Calculated properties

When the nitrogen–fluorine complex (N_O–F_O) in c-In2O3 (charge +1, spin 1/2, about C1 symmetry, nucleus: O with 4 In at 2.11 to 2.26 Å, 2.91 Å from the atom with the most spin) is calculated with DFT-HSE06, the ¹⁷O Fermi contact term is -7.76 MHz, the ¹⁷O anisotropic hfi parameter (A∥ − a)/2 is -7.09 MHz, the ¹⁷O quadrupolar coupling constant CQ is -2.33 MHz, the ηQ is 0.84, the local spin population from Voronoi analysis is 0.037 electrons and the PAW-sphere s spin population of the atom is 0.001 electrons.
We ran DFT-HSE06 on interstitial Ir in α-quartz SiO2 (P3221) (charge +1, spin 1, about C2 symmetry, nucleus: O with 2 Si at 1.63 Å, 2.67 Å from the atom with the most spin, mean of 2 alike) and found that its ¹⁷O Fermi contact term is -19.2 MHz, its ¹⁷O anisotropic hfi parameter (A∥ − a)/2 is -4.45 MHz, its ¹⁷O quadrupolar coupling constant CQ is -5.37 MHz, its ηQ is 0.22, its local spin population from Voronoi analysis is 0.065 electrons and its PAW-sphere s spin population of the atom is 0.004 electrons.